Calculated properties

| formula | symmetry | system | method | remark | result |
|---|---|---|---|---|---|
| CoGeTi | P-62m | (0001) in-plane biaxial strain of +1.5% | RPBE | doubtful: the average over energy may be far from the value at the Fermi level itself, and can even change the other way | near-Fermi-level density of states (DOS, window half-width ≈ 0.2 eV) 0.821 states/eV per atom; spin polarization near the Fermi level 12.32 % |
| O₅TiW | Amm2 | - | vdW-DF-cx | - | near-Fermi-level density of states (DOS, window half-width ≈ 0.2 eV) 0.083 states/eV per atom |
| CoNbO₄ | Cmmm | P = 15 GPa | WC | - | near-Fermi-level density of states (DOS, window half-width ≈ 0.2 eV) 0.344 states/eV per atom |
| S₃TeTiW | P3m1 | - | MS2 | - | near-Fermi-level density of states (DOS, window half-width ≈ 0.2 eV) 0.430 states/eV per atom |
| Si₄TiV | Amm2 | (001) in-plane biaxial strain of +3.6% | DFT (PBE) | - | near-Fermi-level density of states (DOS, window half-width ≈ 0.2 eV) 0.532 states/eV per atom |
| rock-salt AgF | Fm-3m | - | r²SCAN+rVV10 | doubtful | near-Fermi-level density of states (DOS, window half-width ≈ 0.2 eV) 0.103 states/eV per atom |
| PSTiW | P-6m2 | - | DFT (PBEsol) | - | near-Fermi-level density of states (DOS, window half-width ≈ 0.2 eV) 0.730 states/eV per atom |
| Au3In2 | P-3m1 | +2% biaxial strain in the (0001) plane, other dimensions held | DFT (PBEsol) | - | near-Fermi-level density of states (DOS, window half-width ≈ 0.2 eV) 0.308 states/eV per atom |
| NaCuGaS3 | Imm2 | - | PBEsol+D3(BJ) | - | near-Fermi-level density of states (DOS, window half-width ≈ 0.2 eV) 0.436 states/eV per atom |
| AuBiInPd | F-43m | - | DFT (r2SCAN) | - | near-Fermi-level density of states (DOS, window half-width ≈ 0.2 eV) 0.826 states/eV per atom; average Fermi velocity 5.257 10⁵ m/s |
| Ag₂CuPb | Pmn2₁ | - | DFT (PBEsol) | - | near-Fermi-level density of states (DOS, window half-width ≈ 0.2 eV) 0.275 states/eV per atom |
| CN₂Nb₄ | I4/mmm | - | r²SCAN+rVV10 | - | near-Fermi-level density of states (DOS, window half-width ≈ 0.2 eV) 0.425 states/eV per atom |
| NbO₆Sr₂Ti | P4/mmm | - | DFT (PBEsol) | - | near-Fermi-level density of states (DOS, window half-width ≈ 0.2 eV) 0.189 states/eV per atom |
| CSi₇ | P3m1 | - | DFT (PBEsol) | - | near-Fermi-level density of states (DOS, window half-width ≈ 0.2 eV) 0.113 states/eV per atom |
| Ce₂STe | P4/mmm | +1% biaxial strain parallel to (100), zero out-of-plane strain | DFT (PBEsol) | doubtful | near-Fermi-level density of states (DOS, window half-width ≈ 0.2 eV) 3.385 states/eV per atom; spin polarization near the Fermi level 66.27 % |
| Zr2SSeTe2 | P3m1 | +1% uniaxial strain along [1-100] | PBE+D3(BJ) | doubtful | near-Fermi-level density of states (DOS, window half-width ≈ 0.2 eV) 0.203 states/eV per atom |
| HfSi₄Ta | F222 | - | DFT (r2SCAN) | - | near-Fermi-level density of states (DOS, window half-width ≈ 0.2 eV) 0.214 states/eV per atom |
| Pt2Pd2GeSi3 | Pm | -2.4% uniaxial strain along [100] | DFT (PBEsol) | - | near-Fermi-level density of states (DOS, window half-width ≈ 0.2 eV) 0.260 states/eV per atom; energy difference ΔE with respect to the unstrained lattice 5.104 meV atom⁻¹; uniaxial normal stress (compression negative) -4.727 GPa |
| YCo2Si2 | I4/mmm | - | DFT (PBEsol) | - | near-Fermi-level density of states (DOS, window half-width ≈ 0.2 eV) 0.560 states/eV per atom; ħω_p (directional average) 3.945 eV; Drude ħω_p (ab-plane component) 3.433 eV; ωp ∥ c 4.808 eV; direction-averaged ρλ 13.86 10⁻¹⁶ Ω m²; ρ0λ within the basal plane 16.19 10⁻¹⁶ Ω m² |
| ClFe₂P | - | freestanding sheet, uniaxial ε = +0.5% along the shortest lattice translation | DFT (PBE) | - | near-Fermi-level density of states (DOS, window half-width ≈ 0.2 eV) 0.566 states/eV per atom; spin polarization near the Fermi level -4.36 %; maximum atom-resolved spin moment 2.563 μ_B; energy difference ΔE with respect to the unstrained lattice 0.009 meV atom⁻¹; uniaxial stress (tension positive) -0.024 N/m |
| MoSi₄Ti | Amm2 | (001) in-plane biaxial strain of +3% | rev-vdW-DF2 | - | near-Fermi-level density of states (DOS, window half-width ≈ 0.2 eV) 0.711 states/eV per atom |
| Fe₅Pt | Cmmm | - | LDA (VWN) | - | near-Fermi-level density of states (DOS, window half-width ≈ 0.2 eV) 0.721 states/eV per atom; spin polarization near the Fermi level -38.45 %; maximum atom-resolved spin moment 2.762 μ_B |
| MnFePtPd | Pmmm | on the lattice of MnFePtNi | DFT (PBEsol) | - | near-Fermi-level density of states (DOS, window half-width ≈ 0.2 eV) 1.111 states/eV per atom; average Fermi velocity 3.190 10⁵ m/s; spin polarization near the Fermi level 35.09 %; maximum atom-resolved spin moment 2.543 μ_B |
| CHfPbSn | Pmm2 | in the PbVCSn lattice | PBE+D3(BJ) | - | near-Fermi-level density of states (DOS, window half-width ≈ 0.2 eV) 0.507 states/eV per atom |